First-principles data

When manganese(II) borohydride [I4₁/acd, no. 142] is calculated with DFT-r2SCAN, the mean Bader charge (Mn) is 1.39 e, the mean Bader charge (B) is 1.77 e and the mean Bader charge (H) is -0.62 e.
When Na₃TcO₄ [P2/c, no. 13] is calculated with DFT-r2SCAN, the mean Bader charge (Na) is 0.87 e, the mean Bader charge (Tc) is 2.27 e and the mean Bader charge (O) is -1.22 e.
When Ba₃SnGe₂O₈ [P3̄m1, no. 164] is calculated with DFT-r2SCAN, the mean Bader charge (Ba) is 1.61 e, the mean Bader charge (Sn) is 1.51 e, the mean Bader charge (Ge) is 2.36 e and the mean Bader charge (O) is -1.38 e.
We ran DFT-r2SCAN on CaRu₂Ga₂C [P4/mmm, no. 123] and found that its mean Bader charge (Ca) is 1.40 e, its mean Bader charge (Ru) is -0.15 e, its mean Bader charge (Ga) is -0.06 e and its mean Bader charge (C) is -0.97 e.
We ran DFT-r2SCAN on Cu₂InGa₂ [P6₃/mmc, no. 194] and found that its mean Bader charge (Cu) is -0.41 e, its mean Bader charge (In) is 0.45 e and its mean Bader charge (Ga) is 0.18 e.
We ran r2SCAN+rVV10 on SrCa₃Ni [P1̄, no. 2] and found that its mean Bader charge (Sr) is 0.96 e, its mean Bader charge (Ca) is 0.50 e and its mean Bader charge (Ni) is -2.45 e.
We ran DFT-r2SCAN on Sr₈Cu₄Mn₆O₁₅S₄ [C2/m, no. 12] and found that its mean Bader charge (Sr) is 1.58 e, its mean Bader charge (Cu) is 0.43 e, its mean Bader charge (Mn) is 1.70 e, its mean Bader charge (O) is -1.32 e and its mean Bader charge (S) is -1.18 e.
We ran r2SCAN+rVV10 on LaIn₃Bi₂ [C2/c, no. 15] and found that its mean Bader charge (La) is 1.35 e, its mean Bader charge (In) is -0.07 e and its mean Bader charge (Bi) is -0.57 e.
We ran DFT-r2SCAN on TiRh₂ [Cmmm, no. 65] and found that its mean Bader charge (Ti) is 1.50 e and its mean Bader charge (Rh) is -0.75 e.
When CsBa₂UO₅ [Immm, no. 71] is calculated with r2SCAN+U, the mean Bader charge (Cs) is 0.83 e, the mean Bader charge (Ba) is 1.54 e, the mean Bader charge (U) is 2.74 e and the mean Bader charge (O) is -1.33 e.
When Sr₂LaPt₄Ga₃ [P4̄m2, no. 115] is calculated with DFT-r2SCAN, the mean Bader charge (Sr) is 1.43 e, the mean Bader charge (La) is 1.37 e, the mean Bader charge (Pt) is -1.28 e and the mean Bader charge (Ga) is 0.29 e.
We ran DFT-r2SCAN on La₂ScZrPt₂ [Ibam, no. 72] and found that its mean Bader charge (La) is 1.16 e, its mean Bader charge (Sc) is 1.52 e, its mean Bader charge (Zr) is 1.45 e and its mean Bader charge (Pt) is -2.65 e.
When SrPd₃Ag₂ [P6/mmm, no. 191] is calculated with DFT-r2SCAN, the mean Bader charge (Sr) is 1.46 e, the mean Bader charge (Pd) is -0.40 e and the mean Bader charge (Ag) is -0.14 e.
We ran DFT-r2SCAN on Sc₆ZnP₂S₃ [C2/m, no. 12] and found that its mean Bader charge (Sc) is 1.63 e, its mean Bader charge (Zn) is -1.49 e, its mean Bader charge (P) is -1.87 e and its mean Bader charge (S) is -1.52 e.
We ran r2SCAN+rVV10 on RaAc2ZnS5 [I4/mcm] and found that its mean Bader charge (Ra) is 1.56 e, its mean Bader charge (Zn) is 0.93 e, its mean Bader charge (Ac) is 2.05 e and its mean Bader charge (S) is -1.32 e.
When BiGe₄Te₅ [Immm, no. 71] is calculated with r2SCAN+rVV10, the mean Bader charge (Bi) is 0.54 e, the mean Bader charge (Ge) is 0.40 e and the mean Bader charge (Te) is -0.42 e.